According to PBEsol+D3, MgAu₂Bi (#123) has a D(E) averaged from about 0.2 eV below to about 0.2 eV above EF of 0.321 states/eV per atom and an average band velocity magnitude at EF of 9.308 10⁵ m/s.

At the DFT-PBEsol level, Sr2PdAg (P21/m) shows a D(E) averaged from about 0.2 eV below to about 0.2 eV above EF of 0.498 states/eV per atom, a modulus of rigidity (Hill average) of 19.06 GPa, an E_VRH of 48.92 GPa, a Voigt-Reuss-Hill Poisson ratio ν_VRH of 0.283, an isotropic aggregate VP of 3.307 km s⁻¹ and an aggregate shear-wave velocity VS of 1.819 km s⁻¹.

At the optB88-vdW level, Ti4CuGa5 (P4/m) shows a D(E) averaged from about 0.2 eV below to about 0.2 eV above EF of 0.625 states/eV per atom.

According to DFT (LDA), NiAgSe₃ (010) (#12) (5.8 Å film) has a D(E) averaged from about 0.2 eV below to about 0.2 eV above EF of 0.344 states/eV per atom.

According to HISS, Ta₂W (0001) (#164) (8.5 Å film) has a D(E) averaged from about 0.2 eV below to about 0.2 eV above EF of 0.730 states/eV per atom.

According to DFT (r2SCAN), WRhPtNi (100) (#119) (7.6 Å film) has a D(E) averaged from about 0.2 eV below to about 0.2 eV above EF of 1.037 states/eV per atom.

According to DFT (r2SCAN), β-ditantalum nitride (101̄1) (10.0 Å film) has a D(E) averaged from about 0.2 eV below to about 0.2 eV above EF of 0.567 states/eV per atom.

At the AM05 level, NiAgF₂ (#166) (remark: doubtful) shows a D(E) averaged from about 0.2 eV below to about 0.2 eV above EF of 0.483 states/eV per atom and a spin polarisation in the vicinity of the Fermi level of -85.01 %.

At the HSEsol+SOC level, a (10-10) film of Rh2In2Sn (about 8 Å thick (on the ordered crystal's own axes)) shows a D(E) averaged from about 0.2 eV below to about 0.2 eV above EF of 0.401 states/eV per atom.

At the hybrid DFT (HSE06) level, PtAu₄Ag (010) (#36) (22.1 Å film) shows a D(E) averaged from about 0.2 eV below to about 0.2 eV above EF of 0.283 states/eV per atom.

At the HISS level, the (110) surface of Ti2MoSb (P4/mmm) (4.8 Å film) shows a D(E) averaged from about 0.2 eV below to about 0.2 eV above EF of 0.652 states/eV per atom.

According to DFT (LDA), Hf2C (R-3m) has a D(E) averaged from about 0.2 eV below to about 0.2 eV above EF of 0.569 states/eV per atom and an average band velocity magnitude at EF of 3.854 10⁵ m/s.

According to vdW-DF3-opt2, AgCuSb (#129) has a D(E) averaged from about 0.2 eV below to about 0.2 eV above EF of 0.339 states/eV per atom, a modulus of rigidity (Hill average) of 20.12 GPa, an E_VRH of 56.05 GPa, an elastic modulus C11 of 118.0 GPa, an elastic modulus C12 of 61.86 GPa and an elastic modulus C13 of 70.99 GPa.

According to DFT-PBEsol, a (010)-oriented film of TaRu (about 10 Å thick, with Cu for the outermost Ru) has a D(E) averaged from about 0.2 eV below to about 0.2 eV above EF of 0.852 states/eV per atom.

According to DFT (LDA), CrNi₅ (101) (#123) (9.5 Å film) has a D(E) averaged from about 0.2 eV below to about 0.2 eV above EF of 1.820 states/eV per atom and a largest single-site spin moment (m_max) of 0.645 μ_B.

At the DFT (LDA) level, copper bismuth oxide (100) (#139) (9.8 Å film) shows a D(E) averaged from about 0.2 eV below to about 0.2 eV above EF of 0.370 states/eV per atom.

According to hybrid DFT (HSE06), TiRh₂Si (100) (#139) (7.8 Å film) has a D(E) averaged from about 0.2 eV below to about 0.2 eV above EF of 0.407 states/eV per atom.

According to DFT-PBEsol, HfCu₂In (110) (#225) (4.5 Å film) has a D(E) averaged from about 0.2 eV below to about 0.2 eV above EF of 0.704 states/eV per atom.

According to HSE12, the (010) surface of CaPtSi (Pnma) (6.5 Å film) has a D(E) averaged from about 0.2 eV below to about 0.2 eV above EF of 0.310 states/eV per atom.

At the DFT (r2SCAN) level, a (101̄0)-oriented film of HfRhAs (about 11 Å thick (on the ordered crystal's own axes), with Cr for the outermost Hf) shows a D(E) averaged from about 0.2 eV below to about 0.2 eV above EF of 0.562 states/eV per atom, a spin polarisation in the vicinity of the Fermi level of 0.35 % and a largest single-site spin moment (m_max) of 3.699 μ_B.

At the DFT (LDA) level, AgSn₂Sb (112̄0) (#166) (4.2 Å film) shows a D(E) averaged from about 0.2 eV below to about 0.2 eV above EF of 0.482 states/eV per atom.

According to vdW-DF-C09, CoNi (#166) has a D(E) averaged from about 0.2 eV below to about 0.2 eV above EF of 1.168 states/eV per atom, an average band velocity magnitude at EF of 2.944 10⁵ m/s, a spin polarisation in the vicinity of the Fermi level of -71.80 % and a largest single-site spin moment (m_max) of 1.578 μ_B. Experimentally, CoNi (Fm-3m) has an ordered moment of 1.8 μB (for Co, neutron diffraction).

At the DFT-PBEsol level, CaRu₂Ga₃ (110) (#63) (18.1 Å film) shows a D(E) averaged from about 0.2 eV below to about 0.2 eV above EF of 0.605 states/eV per atom.

At the DFT-PBEsol level, Pt₃Al₂ (101̄1) (#194) (8.8 Å film) shows a D(E) averaged from about 0.2 eV below to about 0.2 eV above EF of 0.341 states/eV per atom.

At the DFT (LDA) level, Ti₄In₂C (001) (#141) (6.4 Å film) shows a D(E) averaged from about 0.2 eV below to about 0.2 eV above EF of 1.015 states/eV per atom.

At the HSE03 level, CaAuZn₃ (#107) shows a D(E) averaged from about 0.2 eV below to about 0.2 eV above EF of 0.409 states/eV per atom.

At the rVV10 level, a sheet of Ni5SiSe2 (I4/mmm) (1 layer) shows a D(E) averaged from about 0.2 eV below to about 0.2 eV above EF of 0.622 states/eV per atom.

According to TM, SrMgAg (#129) has a D(E) averaged from about 0.2 eV below to about 0.2 eV above EF of 0.684 states/eV per atom.

According to DFT-PBEsol, Sc₅As₄Se (110) (#87) (6.0 Å film) has a D(E) averaged from about 0.2 eV below to about 0.2 eV above EF of 0.379 states/eV per atom.

At the HISS level, ZrTiN (#59) shows a D(E) averaged from about 0.2 eV below to about 0.2 eV above EF of 0.471 states/eV per atom.

According to DFT (r2SCAN), Mg₄Pd₃Au (112̄0) (#166) (6.7 Å film) has a D(E) averaged from about 0.2 eV below to about 0.2 eV above EF of 0.384 states/eV per atom.

At the DFT-PBEsol level, the (010) surface of Sc3AsTe2 (C2/c) (12.0 Å film) shows a D(E) averaged from about 0.2 eV below to about 0.2 eV above EF of 0.742 states/eV per atom.